DFT results

Compound; Symmetry; System; Functional; Remark; ΔE_sub [eV]
Ga₅Rh₆Sc; No. 12; Ge on the Ga site (site 3 of 3), sublattice concentration 1/15; PET-OMat-S (machine-learned potential); -; 0.8
IPoSb; No. 12; Sn on the Sb site, sublattice concentration 1/12; DFT (LDA); -; 0.1
Zn2Mo3O8; P63mc; W substituting for Mo, 1 in 6; DFT (r2SCAN); doubtful: it includes the strain energy of another functional's geometry; 0.0
CGaNb₂ MAX phase; -; Ge on the Ga site, sublattice concentration 1/8; MACE-MPA-0 (machine-learned potential); -; 0.1
CGaV₂; No. 194; Se on the C site, sublattice concentration 1/8; SevenNet-0 (machine-learned potential); -; 2.4
Ag2ZnAsS4; I-4; Ge substituting for As, 1 in 4; DFT (LDA); doubtful: it includes the strain energy of another functional's geometry; -1.5
C₃Mg₂; No. 58; Ta on the Mg site, sublattice concentration 1/16; DFT (r2SCAN); -; 2.6
CuH₂K; No. 122; Zn on the Cu site, sublattice concentration 1/8; hybrid DFT (HSE06); doubtful: it includes the strain energy of another functional's geometry; 2.2
Ga2SSeTe; Cm; P substituting for S, 1 in 6; hybrid DFT (HSE06); -; 1.7
CuHg2GaTe4; I-42m; Ag substituting for Cu, 1 in 4; DFT-PBEsol; -; 0.0
Ba2MgAg3Zn4; C222; Al substituting for Zn (site 1 of 3), 1 in 12; SOGGA; doubtful: it includes the strain energy of another functional's geometry; -0.2
MoP2; Cmc21; Nb substituting for Mo, 1 in 12; DFT-PBEsol; -; -0.3
Ba2ZrTiO6; Fm-3m; V substituting for Ti, 1 in 4; BEEF-vdW; -; 2.5
AlBaInPd₂; No. 67; Sr on the Ba site, sublattice concentration 1/6; PET-OMat-S (machine-learned potential); -; -0.2
Al₄As₆GaIn; No. 6; Zn on the Al site (site 2 of 4), sublattice concentration 1/16; PET-MAD-S 1.6 (machine-learned potential); -; 0.8
AlNZr₃; No. 63; Ti on the Zr site (14-fold site), sublattice concentration 1/18; hybrid DFT (HSE06); -; 0.4
AuCa₂Cu₃Ge₄; No. 115; In on the Au site, sublattice concentration 1/4; DFT (r2SCAN); doubtful; 0.4
delta′-NNb; No. 194; B on the N site, sublattice concentration 1/18; r²SCAN+D3(BJ); -; 2.1
A15 SnTa₃; -; Mo on the Sn site, sublattice concentration 1/8; DFT (r2SCAN); -; -0.1
B₂Rh₅Sc₂Si; No. 127; Ge on the Si site, sublattice concentration 1/4; DFT (r2SCAN); -; 0.5
Ir₃Ru; No. 139; Fe on the Ir site (site 2 of 2), sublattice concentration 1/24; DFT-PBEsol; doubtful; 0.0
cubic Laves phase Ir₂Pu; -; La on the Pu site, sublattice concentration 1/8; SevenNet-l3i5 (machine-learned potential); -; 0.0
A15 Mo₃Sn; No. 223; Cr on the Mo site, sublattice concentration 1/24; hybrid DFT (HSE06); doubtful: it includes the strain energy of another functional's geometry; 1.6
HfMo₃Se₂Te₆; No. 156; Bi on the Te site (site 5 of 6), sublattice concentration 1/24; BEEF-vdW; doubtful: it includes the strain energy of another functional's geometry; 1.4
tetragonal O₃SrTi; No. 140; Se on the Ti site, sublattice concentration 1/8; hybrid DFT (HSE06); doubtful: it includes the strain energy of another functional's geometry; 9.7
Mn3Fe2Ge3; P63/mcm; Mo substituting for Fe, 1 in 8; DFT-PBEsol; -; 0.7
BeAg2SnS4; I-4; In substituting for Sn, 1 in 4; DFT-PBEsol; -; 0.3
FeIrV₆; No. 200; Co on the Fe site, sublattice concentration 1/4; DFT (r2SCAN); -; -0.4
rock-salt PbSe; Fm-3m; Li substituting for Pb, 1 in 16; DFT (r2SCAN); -; -0.3
B₂Rh₅Sc₂Zn; No. 127; N on the B site, sublattice concentration 1/8; DFT-PBEsol; -; 2.4
AlGa₃In₄N₈; No. 35; Pb on the In site (site 3 of 3), sublattice concentration 1/8; DFT (LDA); doubtful: it includes the strain energy of another functional's geometry; 2.1
NbS; No. 164; Bi on the Nb site, sublattice concentration 1/18; DFT (r2SCAN); -; 4.2